Simulation summary

We ran r2SCAN+rVV10 on the short-circuited TiN(111)/wz-Al$_{0.67}$Sc$_{0.33}$N(0001)/TiN(111) heterostructure with each electrode terminated by its Ti plane (8 cation planes thick, ordered alloy with zigzag chains of the rarer cation, rock-salt TiN strained to fit the film, abrupt single-domain model, with 1/3 H added for each outermost cation at its top interface, polarized toward the top interface, at the interface that the polarization points toward) (remark: not checked against measurements; the electrode is strained by up to 5.6%) and found that its number of contacts per unit area between film H and electrode Ti atoms is 10.9 per nm², its minimum d(H–Ti) across the interface (film H, electrode Ti) is 1.88 Å, its average contact length d$_{avg}$ from hydrogen in the film to titanium in the electrode is 1.93 Å, its number of contacts per unit area between film Sc and electrode Ti atoms is 25.3 per nm², its minimum d(Sc–Ti) across the interface (film Sc, electrode Ti) is 2.84 Å and its average contact length d$_{avg}$ from scandium in the film to titanium in the electrode is 3.74 Å.